First-principles data

* double perovskite cesium silver indium bromide [Fm-3m]: r²SCAN with spin-orbit coupling r2SCAN spin splitting at the valence band maximum 0.000 meV, Rashba parameter at the VBM (r2SCAN) 0.00 eV Å, r2SCAN spin splitting at the conduction band minimum 0.000 meV, r²SCAN conduction-band-edge Rashba constant 0.00 eV Å, ΔE_valley (VBM, r2SCAN) 0.000 meV
* Ag4(AsO4)Cl [P21]: r²SCAN with spin-orbit coupling r2SCAN spin splitting at the valence band maximum 59 meV, Rashba parameter at the VBM (r2SCAN) 0.47 eV Å, uniaxial share of the spin texture around the valence band maximum, calculated with r2SCAN 100 %, r2SCAN overall share of valence-band-edge spins along a single axis 95 %, r2SCAN spin splitting at the conduction band minimum 0.000 meV
* AsSeS [P3121]: r²SCAN with spin-orbit coupling r2SCAN spin splitting at the valence band maximum 5 meV, r2SCAN spin splitting at the conduction band minimum 20 meV, r²SCAN conduction-band-edge Rashba constant 0.14 eV Å, fraction of the CBM spin texture along a single axis (r2SCAN) 39 %, overall uniaxial spin fraction at the conduction band minimum in r²SCAN 39 %
* Cs2PtI4Cl2 [I4/mmm]: r²SCAN with spin-orbit coupling r2SCAN spin splitting at the valence band maximum 0.000 meV, Rashba parameter at the VBM (r2SCAN) 0.00 eV Å, r2SCAN spin splitting at the conduction band minimum 0.000 meV, r²SCAN conduction-band-edge Rashba constant 0.00 eV Å, ΔE_valley (VBM, r2SCAN) 0.000 meV
* Cs2HgSn [C2]: r²SCAN with spin-orbit coupling r2SCAN spin splitting at the valence band maximum 17 meV, r2SCAN spin splitting at the conduction band minimum 81 meV, r²SCAN conduction-band-edge Rashba constant 0.99 eV Å, fraction of the CBM spin texture along a single axis (r2SCAN) 100 %, overall uniaxial spin fraction at the conduction band minimum in r²SCAN 95 %
* Rb3HgF5 [C2/c]: r²SCAN with spin-orbit coupling r2SCAN spin splitting at the valence band maximum 0.000 meV, Rashba parameter at the VBM (r2SCAN) 0.00 eV Å, r2SCAN spin splitting at the conduction band minimum 0.000 meV, r²SCAN conduction-band-edge Rashba constant 0.00 eV Å, ΔE_valley (VBM, r2SCAN) 0.000 meV
* Bi2Al5Se8Br5 [P3m1]: r²SCAN with spin-orbit coupling r2SCAN spin splitting at the valence band maximum 2 meV, r2SCAN spin splitting at the conduction band minimum 0.000 meV, r²SCAN conduction-band-edge Rashba constant 0.01 eV Å, ΔE_valley (VBM, r2SCAN) 0.000 meV
* Tl3TaS4 [I-43m]: r²SCAN with spin-orbit coupling r2SCAN spin splitting at the valence band maximum 5 meV, Rashba parameter at the VBM (r2SCAN) 0.20 eV Å, uniaxial share of the spin texture around the valence band maximum, calculated with r2SCAN 100 %, energy of the split-off conduction band above the conduction band edge with the r²SCAN meta-GGA 0.604 eV, r2SCAN spin splitting at the conduction band minimum 0.000 meV